When LaMn2SiN [Cmcm] is calculated with DFT (r2SCAN), the centroid of the phonon DOS is 245 cm^-1, the Debye temp. (from avg. phonon frequency) is 470 K, the largest phonon band gap is 228 cm^-1, the zero-point energy correction is 45.5 meV per atom and the heat capacity per unit mass at constant volume and 298 K is 0.375 kJ/(kg K).
We ran DFT (r2SCAN) on ZnTiF6 [R-3, rhombohedral] and found that its average phonon frequency of the Zn atoms is 185 cm^-1, its average phonon frequency of the Ti atoms is 367 cm^-1 and its average phonon frequency of the F atoms is 297 cm^-1.